PET-OMat-S (machine-learned potential) predicts that AgIrTi$_4$ [P4/mmm, #123] has a C44 of 87.06 GPa, a Poisson's ratio (Hill) of 0.294, a polycrystalline longitudinal elastic wave velocity v$_l$ of 5.152 km/s, an aggregate shear-wave velocity V$_S$ of 2.783 km/s and an elastic-constant Debye temperature T$_D$ of 362.9 K.

PET-MAD-S 1.6 (machine-learned potential) gives Zr3AgZn2 [P4/mmm] a C44 of 54.71 GPa, a Poisson's ratio (Hill) of 0.396, a polycrystalline longitudinal elastic wave velocity v$_l$ of 4.288 km/s, an aggregate shear-wave velocity V$_S$ of 1.778 km/s and an elastic-constant Debye temperature T$_D$ of 224.9 K.

PET-OMAD-S (machine-learned potential) gives In$_3$CuSc$_3$Si$_2$ [P$\bar{6}$2m, #189] a C44 of 54.70 GPa, a Poisson's ratio (Hill) of 0.300, a polycrystalline longitudinal elastic wave velocity v$_l$ of 4.986 km/s, an aggregate shear-wave velocity V$_S$ of 2.662 km/s and an elastic-constant Debye temperature T$_D$ of 333.9 K.

MACE-MPA-0 (machine-learned potential) predicts that Ag$_2$KRbTe$_2$ [P$\bar{3}$m1, #164] has a C44 of 7.95 GPa, a Poisson's ratio (Hill) of 0.259, a polycrystalline longitudinal elastic wave velocity v$_l$ of 2.790 km/s, an aggregate shear-wave velocity V$_S$ of 1.591 km/s and an elastic-constant Debye temperature T$_D$ of 161.2 K.

PET-OMat-S+D3(BJ) (machine-learned potential) gives Bi$_4$S$_4$ICl$_3$ [P3m1, #156] a C44 of 6.49 GPa, a highest zone-center phonon frequency of the computed cell of 259.7 cm-1, a ΔE$_{mix}$ vs. P3m1 BiSCl and P3m1 BiSI of 3.311 meV per atom and a Poisson's ratio (Hill) of 0.274.

PET-OMAD-S (machine-learned potential) predicts that InZnPdBa [R3m, #160] has a C44 of 10.59 GPa, a Poisson's ratio (Hill) of 0.358, a polycrystalline longitudinal elastic wave velocity v$_l$ of 3.128 km/s, an aggregate shear-wave velocity V$_S$ of 1.471 km/s and an elastic-constant Debye temperature T$_D$ of 166.6 K.

SevenNet-0 (machine-learned potential) predicts that Sc3Ru2Au [P4/mmm] has a C44 of 34.95 GPa, a Poisson's ratio (Hill) of 0.392, a polycrystalline longitudinal elastic wave velocity v$_l$ of 4.709 km/s, an aggregate shear-wave velocity V$_S$ of 1.985 km/s and an elastic-constant Debye temperature T$_D$ of 256.6 K.

SevenNet-l3i5 (machine-learned potential) predicts that Y2PtO2 [I4/mmm] has a C44 of 5.64 GPa and a Poisson's ratio (Hill) of 0.376.

PET-MAD-S 1.6+D3(BJ) (machine-learned potential) predicts that In2Ga3N5 [I-4m2] has a C44 of 116.6 GPa, a Poisson's ratio (Hill) of 0.291, an empirical Vickers hardness estimate of 12.46 GPa, a polycrystalline longitudinal elastic wave velocity v$_l$ of 6.524 km/s, an aggregate shear-wave velocity V$_S$ of 3.540 km/s and an elastic-constant Debye temperature T$_D$ of 502.3 K.

SevenNet-l3i5 (machine-learned potential) gives Al$_7$P$_2$As$_3$Bi$_2$ [R3m, #160] a C44 of 20.25 GPa, a Poisson's ratio (Hill) of 0.316, a polycrystalline longitudinal elastic wave velocity v$_l$ of 4.572 km/s, an aggregate shear-wave velocity V$_S$ of 2.371 km/s and an elastic-constant Debye temperature T$_D$ of 269.7 K.

PET-MAD-S 1.6 (machine-learned potential) predicts that LaCsO$_2$ [R$\bar{3}$m, #166] has a C44 of 32.15 GPa, a Poisson's ratio (Hill) of 0.256, a polycrystalline longitudinal elastic wave velocity v$_l$ of 4.658 km/s, an aggregate shear-wave velocity V$_S$ of 2.669 km/s and an elastic-constant Debye temperature T$_D$ of 319.7 K.

DFT (PBEsol) gives Hg2SnGeAs4 [I-4] a C44 of 35.05 GPa, a Poisson's ratio (Hill) of 0.305, a polycrystalline longitudinal elastic wave velocity v$_l$ of 3.651 km/s, an aggregate shear-wave velocity V$_S$ of 1.935 km/s and an elastic-constant Debye temperature T$_D$ of 215.7 K.

PET-MAD-S 1.6 (machine-learned potential) gives AlInCaCl$_6$ [P312, #149] a C44 of 6.19 GPa, a highest zone-center phonon frequency of the computed cell of 341.3 cm-1, a Poisson's ratio (Hill) of 0.363, a polycrystalline longitudinal elastic wave velocity v$_l$ of 3.372 km/s, an aggregate shear-wave velocity V$_S$ of 1.564 km/s and an elastic-constant Debye temperature T$_D$ of 170.3 K.

DFT (PBEsol) predicts that antiperovskite lithium oxybromide [Pm$\bar{3}$m, #221] has a C44 of 47.41 GPa, a Poisson's ratio (Hill) of 0.204, a polycrystalline longitudinal elastic wave velocity v$_l$ of 5.768 km/s, an aggregate shear-wave velocity V$_S$ of 3.519 km/s and an elastic-constant Debye temperature T$_D$ of 502.5 K.

MACE-MPA-0 (machine-learned potential) predicts that NbCsNa$_2$O$_4$ [I$\bar{4}$2m, #121] has a C44 of 16.58 GPa, a Poisson's ratio (Hill) of 0.294, a polycrystalline longitudinal elastic wave velocity v$_l$ of 3.915 km/s, an aggregate shear-wave velocity V$_S$ of 2.113 km/s and an elastic-constant Debye temperature T$_D$ of 263.5 K.

DFT (PBEsol) predicts that CuAg$_3$S$_2$ [R$\bar{3}$m, #166] has a C44 of -1.99 GPa.